Calculated properties

compound, space group, case, method, remark, result
amorphous Ga-Zn-O with Ga:Zn = 1:1, -, "O atom (bonded to 2 Ga and 1 Zn; 3.20 Å from the defect) at interstitial H (charge -1; as a hydroxyl; nearest metals Zn at 2.5 Å, Ga at 2.5 Å, Zn at 2.5 Å, Ga at 2.6 Å and Ga at 3.0 Å)", LAK on r2SCAN geometries, such values missed their lab check; a learned potential made the glass; metals trap two of the electrons; includes a lasting rearrangement of the glass, ¹⁷O quadrupolar coupling constant C_Q 5.32 MHz
supported Au_5 cluster on bare RuAl(110), -, "lowest-energy geometry found, no chemical reaction with the support", r2SCAN+rVV10, "this method missed its lab check; a larger cell may hold a lower, longer shape; the program warned about an electronic state; the slab's magnetism may be an artefact", energy required to detach a single atom from the cluster onto the bare surface as an isolated adatom 0.33 eV
adsorbate-free Ir(111), -, "band of the rock of CH3 bonded to C (mixed with the twist of CH2 bonded to C and Ir; the higher in wavenumber of 2 such; one mode per cell) at the reacting site before the step Et* + H* → C2H6 (earlier: C2H6 dissociates at a bond to H), cell area 1.0 nm²", rev-vdW-DF2, such values missed their lab check in r2SCAN+rVV10, harmonic frequency 1190 cm-1
amorphous In-Ga-Zn oxide (In:Ga:Zn = 3:2:1), -, "O atom (bonded to 2 In and 1 Ga; 3.58 Å from the defect) at interstitial H (charge +1; as a hydroxyl; nearest metals In at 2.5 Å, Zn at 2.5 Å, Zn at 2.8 Å, In at 2.9 Å and In at 3.0 Å)", LAK on r2SCAN geometries, such values missed their lab check; a learned potential made the glass, ¹⁷O quadrupolar coupling constant C_Q 4.61 MHz
bare Cu(100), -, "surface Cu atom (bonded to 8 Cu, and to F of the adsorbate; 0.1 Å above the adsorbate-free surface's top heavy atom; one of 4 alike) beside reacted NF3 (split into FN (on Cu) and 2 × F (on Cu)), coverage 0.99 per nm²", r2SCAN on r2SCAN+rVV10 geometries, other products may be lower, "Cu Bader charge (ground state) 0.26 e; final-state Bader charge of Cu, including the core-hole charge 0.74 e"
"hydroxylated rutile SnO2(110), with 4.7 terminal OH and 4.7 bridging OH per nm²", -, "etch step *Sn + *OH + HBr(g) → *Sn-Br + H2O(g) (HBr turning OH into H2O), 1.29 nm² cell", RPBE//r2SCAN+rVV10, "not checked against measurements; a higher saddle may lie on the way; a lower path may exist; may be too low, as electrons may enter the slab's coarsely sampled conduction band; sensitive to the slab's thickness; the saddle covers only a later part of the step", activation energy relative to the start of the reaction path 0.75 eV
2H-MoSe2 (P63/mmc) with a substitutional Br_Se density of 6.7×10²⁰ cm⁻³ (2.08% of the Se sublattice), -, "layered bulk, neutral dopants in a periodic supercell, undoped r2SCAN+rVV10 lattice parameters, without SOC", r2SCAN on r2SCAN+rVV10 geometries, not checked against measurements, "EF − EC (rigid-band approximation, undoped host at the same electron concentration) 0.132 eV; Fermi-level DOS of the undoped crystal in the rigid-band approximation (RBA) at the same electron density n 8.1e+21 per eV per cm³"
amorphous Ga-Zn-O with Ga:Zn = 5:1, -, "O atom (bonded to 3 Ga; 3.01 Å from the defect) at an O vacancy (charge 0; the missing O was bonded to 3 Ga; nearest metals Ga at 1.5 Å, Ga at 1.7 Å, Ga at 2.4 Å, Ga at 3.1 Å and Ga at 3.4 Å)", r2SCAN, not checked against measurements; a learned potential made the glass; with the core hole its sign may differ, "ΔEB(O 1s, initial state) with respect to the pristine-film O average -0.20 eV; initial-state O 1s core-level shift (CLS) from the same atom's binding energy in the pristine structure -0.11 eV"
an O vacancy holding one H in amorphous In-Ga-Sn oxide (In:Ga:Sn = 1:1:1), -, "mean over sites, Fermi level at the conduction band minimum, against ½O2 and ½H2", r2SCAN, a learned potential made the glass; not checked against measurements, "defect formation energy, q = +1 3.26 eV"
gas-phase dissociative electron attachment e⁻ + CrCp(CO)(NO) → CrCp(NO)⁻ + CO, -, -, r2SCAN-D4//ωB97X-D3(BJ), not checked against measurements, 0 K thermochemical limit for the reaction 0.37 eV
"GaN (wurtzite), Cr content 16.7% of cation sites", -, "zero external stress, single Ga40Cr8N48 SQS cell, concerted ferroelectric switching via layered hexagonal geometry", PBEsol, not checked against measurements, switching barrier Eb 335.0 meV per formula unit; E_reversed − E_initial (dopants fixed in place) 4.3 meV per formula unit
Al-doped Zn2SnO4 (P4122) with 3.12% of the Zn sites substituted (7.7×10²⁰ cm⁻³), -, "neutral dopant in a periodic supercell, site coordinated by 6 O, undoped r2SCAN lattice parameters, without SOC", LAK on r2SCAN geometries, the same calculation in HSE06 missed its lab check, Fermi level relative to the valence band maximum 3.176 eV; blue shift of the absorption edge 0.906 eV; electron effective mass from the plasma frequency 0.403 m_e; unscreened plasma energy ħω_p 1.63 eV
breaking of the Hf–O bond of cluster Hf(OH)3–OY(OH)2(H2O) (model of doped or mixed HfO2) by H2O2 in water without cleaving the O–O bond of H2O2, -, "with 3 extra explicit water molecules and 1 M etchant, route where the new group first attaches to the metal", r2SCAN-D4/SMD//B3LYP-D4, "this method missed its lab check; the metal has fewer neighbors than in many solids, so may react far more easily than its film; the metal may hold too few waters; ωB97M-V's barriers on metals are below measured ones; forms with a further bridge, which can be much lower, were left out", "activation free energy at 25 °C (largest rise from the reactants or any earlier minimum) 57.5 kJ/mol; log10 k (Eyring, per bond, k in s⁻¹, 25 °C, 1 M etchant) 2.7"
amorphous In-Ga-Zn oxide (In:Ga:Zn = 5:1:6), -, "Zn atom (bonded to 4 O; 2.89 Å from the defect) at an O vacancy with one H 2.5 Å away (charge -1; as H on metal; the missing O was bonded to 3 In; the metals nearest to the vacant site are In at 1.9 Å, In at 2.2 Å, In at 2.4 Å, In at 2.5 Å and Ga at 3.6 Å)", LAK on r2SCAN geometries, "such values missed their lab check; a learned potential made the glass; it may ionize in a larger cell; metals trap two of the electrons, and in HSE06 such forms are almost never as stable as charge +1; includes a lasting rearrangement of the glass", zinc-67 quadrupolar coupling C_Q -10.4 MHz
isolated Rh adatom at an Zn-alloyed A-type step edge on Rh(111) (Zn in alternate edge sites), -, -, transition-state theory on RPBE with PBEsol's prefactor, "the same calculation in r2SCAN+rVV10 missed its lab check on barriers; the added element's arrangement is assumed; the prefactor is assumed, and may be tenfold off", per-path rate constant for adatom hopping on the terrace at 25 °C 2.7e+10 s⁻¹; per-path rate constant for adatom hopping on the terrace at 100 °C 7.7e+10 s⁻¹; per-path rate constant for adatom hopping on the terrace at 250 °C 2.6e+11 s⁻¹
w-AlN, -, "complex formed by a Hf-for-Al substitution and a Hf-for-Al substitution (Hf_Al–Hf_Al), charge -1, spin 1/2, about Cs symmetry, nucleus: N with 2 Al at 1.77 to 1.83 Å and 2 Hf at 2.09 Å, 2.09 Å from the atom with the most spin", HSE06, -, ¹⁴N isotropic hyperfine coupling constant 1.26 MHz; ¹⁴N anisotropic hyperfine constant b (A∥ = a + 2b) 1.96 MHz; spin density integrated over the atom's Voronoi cell 0.055 electrons; local s-channel spin population (PAW-sphere projection) 0.001 electrons; site-projected net spin of p character (PAW sphere) 0.018 electrons
amorphous Ga-Zn-O with Ga:Zn = 1:5, -, "O atom (bonded to 2 Ga and 1 Zn; 3.26 Å from the defect) at interstitial H (charge -1; as H on metal; nearest metals Zn at 1.6 Å, Zn at 1.7 Å, Zn at 2.8 Å, Zn at 3.1 Å and Zn at 3.2 Å)", r2SCAN, "not checked against measurements; a learned potential made the glass; usually not the lowest form at this charge; includes a lasting rearrangement of the glass; without the cell's charged background, about 0.2 eV higher per unit of positive charge; with the core hole its sign may differ", "ΔEB(O 1s, initial state) with respect to the pristine-film O average 0.50 eV; initial-state O 1s core-level shift (CLS) from the same atom's binding energy in the pristine structure 0.37 eV"
hexagonal NbSi2, "P6222, #180", "isolated [2-1-10] wire in vacuum, 1.08 nm in diameter,, 30-atom Nb10Si20 repeat unit, axial transport at 300 K", PBEsol on rescaled r2SCAN geometries, "not checked against measurements; partly reconstructed from the ideal cut; functionals differ widely on its moments; its moments gain little, and may vanish with more k-points; very sensitive to the Fermi level", ballistic conductance 2.01 G₀; ballistic conductance normalised to cross-sectional area 0.171 ×10¹⁵ S/m²; ballistic conductance per unit area relative to bulk 0.476; σ/σ_bulk (same constant τ) 0.210
α-cristobalite SiO2(101) at a single-silanol coverage of 4.9 groups/nm², -, "etch step (*O)SiF3 + HCOOH(g) → *OH + SiF3(OCHO)(g) (HCOOH breaking the last Si-O back bond; once the site has reacted with 2 HF), 1.63 nm² surface cell", r2SCAN+rVV10, -, highest occupied level of the slab relative to the vacuum level before reaction -8.26 eV; vacuum-referenced lowest unoccupied eigenvalue of the slab prior to the step -1.62 eV; highest occupied energy level of the slab relative to vacuum after the reaction step and removal of any gaseous product -7.94 eV; lowest unoccupied energy level of the slab relative to vacuum after the reaction step and removal of any gaseous product -1.46 eV
m-ZrO2, -, "Zr self-interstitial (Zr_i), total magnetization (μB): 1 for q = +1, 0 for q = 0", HISS + one-dimensional multiphonon theory with HSE06 coupling, "near or past the s-wave limit, so it only shows fast capture; such values missed their lab check badly, and real capture can be far faster", "direct NMP electron capture cross section, 300 K, charge state +1 4e-13 cm²"
elementary step SiHCl3* → SiCl3* + H* on tetragonal MoSi2(112) (Si termination) with (CH3)3CN pre-adsorbed at 2.4 per nm², -, surface cell area 1.65 nm², harmonic transition-state theory on RPBE//rev-vdW-DF2, "the barrier may be too low, as DFT didn't follow the whole path; may be too fast, as any rise to the separated fragments isn't counted; the reactant is unbound in this method, so this means little", "log10(k1/s⁻¹), forward step, T = 200 °C 2.9; log10(k1/s⁻¹), forward step, T = 300 °C 4.7; log10(k1/s⁻¹), forward step, T = 400 °C 5.9"
"aqueous cleavage of the Si-O bond of Si-OH at a corner of the cube Si8O12, whose other corners bear H (a cluster model of SiO2) by water", -, "associative pathway in pure water, 3 extra explicit H2O", ωB97M-V/SMD//B3LYP-D4, this method missed its lab check, activation free energy at 25 °C (largest rise from the reactants or any earlier minimum) 97.5 kJ/mol; lg(k/s⁻¹) per bond from Eyring theory in pure H2O at 25 °C -4.3
the gas-phase ligand exchange SiHCl3 + Ga(CH3)3 → SiCl3CH3 + GaH(CH3)2, -, -, transition-state theory with Eckart tunneling on ωB97M-V//ωB97X-D3(BJ), not checked against measurements, "log10 rate constant (cm3 molecule-1 s-1, 100 °C, high-P limit) -29.3; log10 rate constant (cm3 molecule-1 s-1, 200 °C, high-P limit) -26.4; log10 rate constant (cm3 molecule-1 s-1, 300 °C, high-P limit) -24.4; log10 rate constant (cm3 molecule-1 s-1, 400 °C, high-P limit) -23.0"
S substituting for Co at the Σ3 (112)[1-10] symmetric tilt grain boundary in fluorite CoSi2, -, one solute atom per 1.04 nm², RPBE, not checked against measurements, "ΔE_seg for the lowest-energy segregation site, bulk CoSi2 substitutional reference (negative = attractive) -0.41 eV"